Simulation summary

1. hydroxylated α-cristobalite SiO2(101) (single silanols, 4.9 OH/nm²), band of the rock of CH3 bonded to C (the higher in wavenumber of 2 such; 2 modes per cell) at the reacting site after the step O-H* + Hf(MeCp)2Me(OMe) → O-Hf(MeCp)2Me* + MeOH, 1.6 nm² supercell: DFT-PBEsol (remark: not checked against measurements; the product may have lower forms; rough, from few k-points) sum of the two in-plane components of the infrared intensity per cell 16 km/mol